Simulation summary

When a 4-layer stack of MoS2 in AbA CaC AcA CbC stacking (sites lettered from the bottom, anions in capitals) is calculated with r2SCAN+rVV10 (remark: not checked against measurements), the VBM at Γ relative to the vacuum level above is -5.591 eV, the layer 1 character of the valence-band maximum (bottom layer = 1) is 12 %, the layer 2 character of the valence-band maximum (bottom layer = 1) is 38 %, the layer 3 character of the valence-band maximum (bottom layer = 1) is 38 %, the layer 4 character of the valence-band maximum (bottom layer = 1) is 12 % and the EC(K) − E_vac,top is -4.442 eV.
When a bilayer of α-In2Se3 (fourfold side down) in AbBcA BaAcB stacking (sites lettered from the bottom, anions in capitals) is calculated with optB86b-vdW (remark: not checked against measurements; rough, as the gap is nearly or fully closed; a layer's own planes slip at some shifts, so it may keep its form only by symmetry), the vacuum-aligned VBM (upper-side vacuum) is -6.443 eV and the conduction band edge with respect to the vacuum level above the slab is -6.464 eV.
When multilayer WSe₂ with 4 layers in AbA/BcB/CaC/BcB registry (sites lettered from the bottom, anions in capitals) is calculated with rev-vdW-DF2 (remark: not checked against measurements), the vacuum-aligned VBM (upper-side vacuum) is -5.079 eV and the conduction band edge with respect to the vacuum level above the slab is -3.988 eV.
We ran optB86b-vdW on monolayer BN supported by a polar CuInP₂Se₆ monolayer (√7×√7 on 1×1 cells, rotated by 19°, the polar layer strained to fit, the polar layer's dipole towards BN, which lies on its side with the Cu) (remark: not checked against measurements) and found that its vacuum-aligned VBM (upper-side vacuum) is -5.582 eV and its conduction band edge with respect to the vacuum level above the slab is -4.804 eV.
When 1L-WSSe on 1L-MoSe₂ (AbA/BaB, Se-W-S bottom to top) (sites lettered from the bottom, anions in capitals, strained to a common lattice) is calculated with DFT (LDA) (remark: not checked against measurements), the vacuum-aligned VBM (upper-side vacuum) is -5.877 eV and the conduction band edge with respect to the vacuum level above the slab is -4.754 eV.
When an antiparallel bilayer of HfS2 in AbC AcB stacking (under a vertical pressure of 8 GPa, sites lettered from the bottom, anions in capitals) is calculated with rev-vdW-DF2 (remark: not checked against measurements), the vacuum-aligned VBM (upper-side vacuum) is -6.429 eV and the conduction band edge with respect to the vacuum level above the slab is -5.350 eV.
When an untwisted (0°) bilayer of SnS₂ atop HfS₂ with the bottom-to-top stacking sequence AbC BcA (sites lettered from the bottom, anions in capitals, strained to a common lattice) is calculated with optB86b-vdW (remark: not checked against measurements), the vacuum-aligned VBM (upper-side vacuum) is -6.600 eV and the conduction band edge with respect to the vacuum level above the slab is -5.470 eV.
When a WSe₂-MoSe₂-WSe₂ sandwich structure with AbA-CaC-AbA stacking order (sites lettered from the bottom, anions in capitals, strained to a common lattice) is calculated with rev-vdW-DF2 (remark: not checked against measurements), the vacuum-aligned VBM (upper-side vacuum) is -5.222 eV and the conduction band edge with respect to the vacuum level above the slab is -4.146 eV.